SCAN+rVV10 run on GdCa₂O₃ (P3̄m1) (remark: not the ground state) finished: computed band gap = 0.00 eV
RS-DDH run on ilmenite SnMgO₃ finished: computed band gap = 5.57 eV [experiment: SnMgO3 (phase not stated): optical gap = 3.38 eV (film, direct allowed, spray-deposited from 1:1 Mg:Sn solution, annealed at 500 C, Tauc plot)]
PBEsol run on W₃Mo₂V (P4/mmm) finished: elastic stiffness constant C33 = 510.7 GPa, elastic stiffness constant C44 = 109.9 GPa, VRH Poisson's ratio = 0.305, longitudinal wave velocity of the polycrystalline aggregate = 5.637 km/s, polycrystalline transverse sound velocity = 2.987 km/s, θ_D^el = 402.2 K
HSE06 run on Cs₂KP (Fm3̄m) finished: computed minimum direct band gap = 1.643 eV, hole conductivity effective mass (directional harmonic mean) = 0.989 m0
r2SCAN+rVV10 run on Ca2Al2Se5 (P-3m1) (remark: doubtful: it includes the strain energy of another functional's geometry) finished: ΔE_f = -1.52 eV atom⁻¹
SCAN+rVV10 run on BiIr₂Hf₂Sb (P4̄m2) finished: ΔE_f = -0.95 eV atom⁻¹
r²SCAN run on InAgTe₂O₈ (C2/m), +3% biaxial strain parallel to (001) (remark: doubtful: it relaxed to a cell whose proportions differ from the given one's by over 8%) finished: lowest optical phonon frequency at Γ (imaginary shown as negative) = 51.80 1/cm
PET-OMat-S (machine-learned potential) run on Na₂K₄PAs (P6̄m2) finished: bulk elastic modulus = 15 GPa